First-principles data

RbCuZrTe3 (P2_1/m), (100) surface plane / r²SCAN+rVV10 / surface energy per unit area 0.35 J m⁻²
monoclinic Ba$_2$Cu$_2$Cd$_2$S$_5$ (C2/m), (20$\bar{3}$) facet / r²SCAN+rVV10 / surface energy per unit area 0.59 J m⁻²
NaTl-type LiCd (Fd-3m), (100) surface / r2SCAN / surface energy per unit area 0.77 J m⁻²
Tl2MnCl4 (I4/mmm), (211) surface / r²SCAN+rVV10 / surface energy per unit area 0.31 J m⁻²
hexagonal Mg$_2$ZnBN$_3$ (P6$_3$/mmc), (20$\bar{2}$1) facet / r2SCAN (remark: may be polar) / surface energy per unit area 1.38 J m⁻²
rhombohedral GST124 (R3m), (0001) facet / r²SCAN+D4 / surface energy per unit area 0.14 J m⁻²
monoclinic Hg$_2$Cd$_2$ZnTe$_5$ (C2), (42$\bar{1}$) facet / r2SCAN / surface energy per unit area 0.23 J m⁻²
Mn5FeCo6 (Cmmm), (130) surface / r2SCAN / surface energy per unit area 2.30 J m⁻²
L12 Pt$_3$Sn, (110) facet / r²SCAN+rVV10 / surface energy per unit area 2.01 J m⁻²
AgNb8Mo3O30(O2) (P1), (100) surface / r2SCAN / surface energy per unit area 0.39 J m⁻²
triclinic Cu$_9$Si$_2$O$_8$(NO$_3$) (P1), (11$\bar{1}$) facet / r2SCAN (remark: may be polar) / surface energy per unit area 0.35 J m⁻²
orthorhombic BiTa$_3$O$_9$ (Pnma), (101) facet / r2SCAN / surface energy per unit area 0.90 J m⁻²
monoclinic AgGe$_2$As$_3$ (Cc), (021) facet / r2SCAN / surface energy per unit area 0.49 J m⁻²
triclinic FeAl$_7$Si$_8$O$_{28}$ (P1), (10$\bar{1}$) facet / r2SCAN / surface energy per unit area 1.05 J m⁻²
alpha-dinitrogen tetroxide, (111) facet / r²SCAN+rVV10 / surface energy per unit area 0.15 J m⁻²
Ga3SiCN3 (P3m1), (11-20) surface / r2SCAN / surface energy per unit area 2.13 J m⁻²
rhombohedral Sc$_4$TiN$_4$ (R$\bar{3}$m), (0001) facet / r2SCAN / surface energy per unit area 1.69 J m⁻²
Ba2ZnSe3 (Pnma), (102) surface / r²SCAN+rVV10 / surface energy per unit area 0.67 J m⁻²
La12Ga20O47Se (P1), (-111) surface / r2SCAN / surface energy per unit area 1.06 J m⁻²
orthorhombic NbIr (Pmma), (311) facet / r2SCAN / surface energy per unit area 2.50 J m⁻²
TaSi (Cmcm), (101) surface / r2SCAN / surface energy per unit area 1.28 J m⁻²
NaCdGeAs2 (P-1), (100) surface / r2SCAN / surface energy per unit area 0.27 J m⁻²
NaBa8Ag7Te8F8 (I-4m2), (102) surface / r²SCAN+rVV10 / surface energy per unit area 0.51 J m⁻²
hexagonal MnPdGe (P$\bar{6}$2m), (21$\bar{3}$1) facet / r2SCAN / surface energy per unit area 1.18 J m⁻²
monoclinic Ag$_3$Sn$_2$Te$_4$ (C2/c), (22$\bar{1}$) facet / r²SCAN+rVV10 / surface energy per unit area 0.40 J m⁻²
Li2HgSiSe4 (Pmn21), (110) surface / r²SCAN+rVV10 / surface energy per unit area 0.32 J m⁻²
orthorhombic ZnInAsSe (I2$_1$2$_1$2$_1$), (110) facet / r2SCAN / surface energy per unit area 0.58 J m⁻²
tetragonal thallium tetracyanoborate (I4$_1$/a), (112) facet / r²SCAN+rVV10 / surface energy per unit area 0.21 J m⁻²
monoclinic Ca$_7$SnV$_8$O$_{16}$ (C2), (12$\bar{1}$) facet / r2SCAN / surface energy per unit area 0.89 J m⁻²
orthorhombic Hf$_3$Zr$_6$N (Cmc2$_1$), (001) facet / r2SCAN / surface energy per unit area 1.97 J m⁻²
cubic AsTe (Fm$\bar{3}$m), (110) facet / r²SCAN+rVV10 / surface energy per unit area 0.50 J m⁻²
tetragonal Sc$_5$Si$_4$ (P4$_1$2$_1$2), (001) facet / r2SCAN / surface energy per unit area 1.46 J m⁻²